Compound  Case  Theory  Remark  E_th (thermochemical, 0 K) [eV]
gas-phase ion-pair formation e⁻ + ZnMe(CH2Ph) → Zn(CH2Ph)⁺ + CH3⁻ + e⁻  -  r2SCAN-D4//ωB97X-D3(BJ)  not checked against measurements  9.68
electron-attachment-induced fragmentation of vapor-phase AsFCl into AsCl⁻ and neutral F  -  ωB97M-V//ωB97X-D3(BJ)  not checked against measurements  3.07
gas-phase dissociative electron attachment e⁻ + ZnEtBr → ZnBr + C2H5⁻  -  ωB97M-V//ωB97X-D3(BJ)  not checked against measurements  3.14
gas-phase dissociative electron attachment e⁻ + Se(NMe2)2 → Se(NMe2)⁻ + NMe2  -  ωB97M-V//ωB97X-D3(BJ)  not checked against measurements  0.38
electron-attachment-induced fragmentation of vapor-phase SnOI2 into SnI2⁻ and neutral O  -  r2SCAN-D4//ωB97X-D3(BJ)  not checked against measurements  0.76
the gas-phase dissociative electron attachment e⁻ + Rh(CO)2(NO) → Rh(CO)(NO)⁻ + CO  -  CCSD(T)//ωB97X-D3(BJ)  not checked against measurements; some of this molecule's thresholds have a large triples correction  0.11
gas-phase electron-impact dissociative ionization SnCl2(NH3) + e⁻ → Cl⁺ + SnCl(NH3) + 2e⁻  -  PBE0-D3(BJ)//ωB97X-D3(BJ)  not checked against measurements  17.11
gas-phase dissociative ionization e⁻ + ZnCl(OMe) → ZnCl⁺ + OCH3 + 2 e⁻  -  ωB97M-V//ωB97X-D3(BJ)  not checked against measurements  12.30
electron-attachment-induced fragmentation of vapor-phase CoCl(CO) into Co(CO)⁻ and neutral Cl  -  CCSD(T)//ωB97X-D3(BJ)  not checked against measurements  3.68
ion-pair production in the gas phase (e + RhI2 → RhI⁺ + I⁻ + e)  -  r2SCAN-D4//ωB97X-D3(BJ)  not checked against measurements; a ground state's spin is unsure  7.50
gas-phase dissociative ionization e⁻ + Nb(NtBu)F2 → NbF2⁺ + NtBu + 2 e⁻  -  PBE0-D3(BJ)//ωB97X-D3(BJ)  not checked against measurements  13.15
ion-pair production in the gas phase (e + BCl(NH2)2 → B(NH2)2⁺ + Cl⁻ + e)  -  B2GP-PLYP-D3(BJ)//ωB97X-D3(BJ)  not checked against measurements  7.50
gas-phase electron-impact dissociative ionization SnF(OH)3 + e⁻ → F⁺ + Sn(OH)3 + 2e⁻  -  r2SCAN-D4//ωB97X-D3(BJ)  not checked against measurements  22.23
dissociative electron ionisation of an isolated RuH2(PF3)4 molecule into RuH(PF3)4⁺, atomic hydrogen and 2 outgoing electrons  -  B2GP-PLYP-D3(BJ)//ωB97X-D3(BJ)  not checked against measurements  10.47
gas-phase dissociative ionization e⁻ + TiMeCl2 → TiMeCl⁺ + Cl + 2 e⁻  -  PBE0-D3(BJ)//ωB97X-D3(BJ)  not checked against measurements  12.08
gas-phase ion-pair formation e⁻ + HfCl(OEt) → Hf(OEt)⁺ + Cl⁻ + e⁻  -  B2GP-PLYP-D3(BJ)//ωB97X-D3(BJ)  not checked against measurements; the spin-orbit correction may lower a closed shell slightly too much  7.72
AlCl2⁻ formation through loss of neutral AsH3 in DEA to gaseous AlCl2(AsH3)  -  CCSD(T)//ωB97X-D3(BJ)  not checked against measurements  -1.96
the gas-phase dissociative electron attachment e⁻ + ZrF4(OMe2) → ZrF3(OMe2) + F⁻  -  PBE0-D3(BJ)//ωB97X-D3(BJ)  not checked against measurements  3.39
gas-phase dissociative ionization e⁻ + ScH(vinyl)2 → ScH(vinyl) + C2H3⁺ + 2 e⁻  -  ωB97M-V//ωB97X-D3(BJ)  not checked against measurements  12.02
gas-phase dissociative electron attachment e⁻ + SnMe2(NH2) → SnMe(NH2) + CH3⁻  -  PBE0-D3(BJ)//ωB97X-D3(BJ)  not checked against measurements  1.34
gas-phase reaction e + W(CO)5(NH3) → CO⁺ + W(CO)4(NH3) + 2e  -  PBE0-D3(BJ)//ωB97X-D3(BJ)  not checked against measurements  15.89
ion-pair production in the gas phase (e + GeH2(PH3) → GeH(PH3)⁺ + H⁻ + e)  -  r2SCAN-D4//ωB97X-D3(BJ)  not checked against measurements  9.13
the gas-phase dissociative ionization e⁻ + InF3(py) → InF3 + pyridine⁺ + 2 e⁻  py: pyridine  PBE0-D3(BJ)//ωB97X-D3(BJ)  not checked against measurements  10.52
the gas-phase dissociative electron attachment e⁻ + TeMe(SiH3) → Te(SiH3) + CH3⁻  -  ωB97M-V//ωB97X-D3(BJ)  not checked against measurements  2.12
gas-phase EI fragmentation pathway ZrF4(NH3) + e⁻ → [ZrF4]⁺ + NH3 + 2e⁻  -  ωB97M-V//ωB97X-D3(BJ)  not checked against measurements  14.76
gas-phase ion-pair formation e⁻ + Ru(allyl)Cl(CO) → Ru(allyl)(CO)⁺ + Cl⁻ + e⁻  -  r2SCAN-D4//ωB97X-D3(BJ)  not checked against measurements  7.61
the gas-phase dissociative electron attachment e⁻ + Sb(SH)2 → Sb(SH)⁻ + SH  -  CCSD(T)//ωB97X-D3(BJ)  not checked against measurements  0.96
the gas-phase dissociative ionization e⁻ + Ir(NH2) → Ir⁺ + NH2 + 2 e⁻  -  ωB97M-V//ωB97X-D3(BJ)  not checked against measurements; a ground state's spin is unsure  11.97
gas-phase dissociative ionization e⁻ + SiH2(OMe2) → SiH2 + Me2O⁺ + 2 e⁻  -  B2GP-PLYP-D3(BJ)//ωB97X-D3(BJ)  not checked against measurements  10.67
the gas-phase dissociative electron attachment e⁻ + CoCp(N2) → Co(N2)⁻ + Cp  -  r2SCAN-D4//ωB97X-D3(BJ)  not checked against measurements  2.78
gas-phase electron-impact dissociative ionization TaHCl3 + e⁻ → Cl⁺ + TaHCl2 + 2e⁻  -  PBE0-D3(BJ)//ωB97X-D3(BJ)  not checked against measurements  17.55
ion-pair production in the gas phase (e + RhBr(CO)2 → CO⁺ + RhBr(CO)⁻ + e)  -  B2GP-PLYP-D3(BJ)//ωB97X-D3(BJ)  not checked against measurements  13.02